DFT results

| Crystal | Space group | Case | Functional | Result |
|---|---|---|---|---|
| MoRuSi | P-6m2 | - | r2SCAN | DOS within ~0.4 eV of E_F 0.439 states/eV per atom |
| Cu2CdGeSe2S2 | P-42m | 2 + 2 superlattice | r2SCAN | formation energy from the elements -0.47 eV per atom |
| Cr₄BC | P4/nbm, #125 | SL with (m, n) = (1, 1) | HSE12 | volume 8.7 A^3/atom |
| CaF2-type PtAl₂ | - | - | HSE06 | Hill-averaged Poisson ratio 0.365; isotropic aggregate V_P 4.931 km s⁻¹; polycrystalline transverse sound velocity 2.273 km s⁻¹; Debye temperature from elastic constants 295.6 K |
| ordered Hf₀.₅Zr₀.₅N | P6₃/mmc, #194 | - | r2SCAN | volume 11.8 A^3/atom |
| TaCuNiPd | P2₁/m, #11 | SL with (m, n) = (1, 1) | PBEsol | DOS within ~0.4 eV of E_F 0.573 states/eV per atom |
| Heusler Fe₂TiGe | - | - | PET-OMat-S+D3(BJ) (machine-learned potential) | formation energy from the elements -0.58 eV per atom |
| scheelite-type BaWO₄ | I4₁/a, #88 | - | optB88-vdW | calculated bandgap 4.65 eV |
| MgHfZrPd | P4mm, #99 | - | SCAN | DOS within ~0.4 eV of E_F 0.546 states/eV per atom |
| YGaSi₂ | P4/mmm, #123 | - | LDA | DOS within ~0.4 eV of E_F 0.392 states/eV per atom |
| Pd₃CuAgSb | Pmmm, #47 | SL with (m, n) = (1, 1) | HSE06 | volume 15.9 A^3/atom |
| HfRh2As2 | P-3m1 | - | PET-OMat-S (machine-learned potential) | formation energy from the elements -0.60 eV per atom |